Simulation summary

We ran r2SCAN on the (110) face of TaV₂W₃ intermetallic (space group P4/mmm, no. 123) (8.8 Å film) and found that its specific surface energy is 3.0 J m⁻².

When the point defect Sb_Te (site 3 of 6) in Cd₄Zn₃SeTe₆ (space group R3m, no. 160) (1 in 18) is calculated with PBEsol (remark: doubtful: the moment doesn't fit the electron count, so bands are partly filled on this k-mesh), the total magnetic moment per cell is 0.555 μB and the maximum local spin moment is 0.088 μB.

We ran PET-OMAD-S (machine-learned potential) on the point defect V_Ti⁰ in TiTa₂W₅ intermetallic (space group I4/mmm, no. 139) (32-atom cell, from the pure elements) and found that its E_f is 4.3 eV.

When the point defect Ga_Mg in MgGeAs₂ (space group I-42d, no. 122) (1 in 8) is calculated with MACE-MPA-0 (machine-learned potential), the substitution energy E_sub is 0.5 eV.

We ran WC on Sc₂Zr₆SO (space group Fm-3m, no. 225) (remark: doubtful: it includes the strain energy of another functional's geometry) and found that its ΔHf is -0.9 eV per atom.

When V₄WSn intermetallic (space group Cmmm, no. 65) is calculated with PBEsol, the atomic volume is 15 Å^3/atom.

We ran PBEsol on Ti₅Si₂N₃ (space group Immm, no. 71) and found that its ΔHf is -1.3 eV per atom.

We ran HSE06 on the point defect V_In⁰ (site 3 of 3) in ordered In₀.₃₇₅Ga₀.₆₂₅Sb (space group P3m1, no. 156) (48-atom cell) and found that its calculated gap between the highest occupied and lowest unoccupied levels is 0.000 eV.

When the point defect V_Se⁰ in ordered PbS₀.₇₅Se₀.₂₅ (space group Cmmm, no. 65) (32-atom cell, from the pure elements) is calculated with HSE06 (remark: doubtful: it includes the strain energy of another functional's geometry), the E_f is 2.4 eV.

When Ca₃ScCu₃Au intermetallic (space group I4/mmm, no. 139) is calculated with PBEsol, the ΔHf is -0.2 eV per atom.

We ran PBEsol on the point defect V_Br⁰ in Cs₂SnBr₄I₂ (space group I4/mmm, no. 139) (36-atom cell, from the pure elements) and found that its E_f is 1.4 eV.

We ran TM on rubidium vanadium fluoride (Rb₂VF₄) (space group I4/mmm, no. 139) and found that its calculated gap between the highest occupied and lowest unoccupied levels is 0.265 eV.

When the point defect V_Ga⁰ (5-fold site) in SrGa₆ intermetallic (space group P4/mmm, no. 123) (28-atom cell) is calculated with HSEsol, the density of states within about 0.4 eV of the Fermi energy is 0.269 states/eV per atom.

When SrLaAuIn (space group F-43m) is calculated with vdW-DF2, the density of states within about 0.4 eV of the Fermi energy is 0.718 states/eV per atom.

We ran r2SCAN on the point defect Mn_Al (site 2 of 3) in Ga₅Al₃N₇P (space group Cm, no. 8) (1 in 6) and found that its unit cell dimension a is 12.11 angstrom, its unit-cell parameter b is 3.191 angstrom, its cell length c is 11.34 angstrom, its avg. dopant–NN distance (4 neighbors) is 2.090 angstrom and its relative change in volume per atom is 0.843 %.

When the point defect V_Ta⁰ in Ta₃In intermetallic (space group Pm-3n, no. 223) (32-atom cell, Ta-rich) is calculated with r2SCAN+SOC, the E_f is 1.9 eV.

We ran PBEsol on GeSi3C3Sn (space group Pm) and found that its density of states within about 0.4 eV of the Fermi energy is 0.122 states/eV per atom.

We ran r2SCAN on Heusler HfPd₂Sn and found that its atomic volume is 18 Å^3/atom.

We ran HISS on the point defect Mn_Ti (site 2 of 2) in hafnium titanium niobium nitride (HfTi₄NbN₆) (space group P4/mmm, no. 123) (1 in 16) and found that its total magnetic moment per cell is 4.603 μB and its maximum local spin moment is 4.094 μB.

We ran sX-LDA on the (100) face of sodium lithium telluride (NaLiTe) (space group P4/nmm, no. 129) (13.4 Å film) and found that its EA is 2.7 eV.

When the (10-10) face of strontium platinum gallium germanide (Sr₃PtGa₃Ge₂) (space group P-62m, no. 189) (12.4 Å film) is calculated with HSE12s, the calculated band gap is 0.0 eV.

When the (100) face of BaZn₂Bi₂ intermetallic (space group I4/mmm, no. 139) (5.0 Å film) is calculated with HSE06, the calculated band gap is 0.0 eV.

When the point defect V_Pt⁰ in BaPtZn₃ intermetallic (space group I4mm, no. 107) (25-atom cell, from the pure elements) is calculated with PBEsol, the E_f is 1.8 eV.

When the (101) face of Ti₃Ru₂ intermetallic (space group P4/mmm, no. 123) (9.0 Å film) is calculated with HSEsol, the density of states within about 0.2 eV of the Fermi energy is 0.409 states/eV per atom.